Computed values

GGA-PBEsol run on In (P63/mmc) finished: density of states within about 0.4 eV of the Fermi level = 0.455 states/eV per atom
GGA-PBEsol run on TaNbAsP (Imm2), 1 + 1 superlattice finished: density of states within about 0.4 eV of the Fermi level = 0.220 states/eV per atom
r2SCAN meta-GGA run on W6ReMo (P2/m), 2 + 2 superlattice finished: density of states within about 0.4 eV of the Fermi level = 0.554 states/eV per atom
vdW-DF run on CrMoN2 (P3m1), 4 + 4 superlattice finished: density of states within about 0.4 eV of the Fermi level = 0.533 states/eV per atom
r2SCAN meta-GGA run on Ta2Nb2Si3Ge (Pm) finished: density of states within about 0.4 eV of the Fermi level = 0.387 states/eV per atom
SCAN run on monoclinic Co2AuZn (C2/m) finished: density of states within about 0.4 eV of the Fermi level = 0.583 states/eV per atom, spin polarisation near the Fermi level = -53.23 %, largest spin moment on one atom = 1.863 μB
r2SCAN meta-GGA run on tetragonal BaSrTaSnO6 (P4/mmm), (2,2) superlattice finished: density of states within about 0.4 eV of the Fermi level = 0.187 states/eV per atom
r2SCAN+rVV10 run on HfZrN2 (C2/m) finished: density of states within about 0.4 eV of the Fermi level = 0.295 states/eV per atom
r2SCAN meta-GGA run on monoclinic CuNiInSb (P2_1), (2,2) superlattice finished: density of states within about 0.4 eV of the Fermi level = 0.373 states/eV per atom
GGA-PBE run on tetragonal Al3Au (I4/mmm) finished: density of states within about 0.4 eV of the Fermi level = 0.347 states/eV per atom
SCAN run on V2GaP (P63/mmc) finished: density of states within about 0.4 eV of the Fermi level = 0.546 states/eV per atom
DFT-LDA run on tetragonal Fe2PtNi (P4/mmm) finished: density of states within about 0.4 eV of the Fermi level = 0.929 states/eV per atom, spin polarisation near the Fermi level = -14.82 %, largest spin moment on one atom = 2.609 μB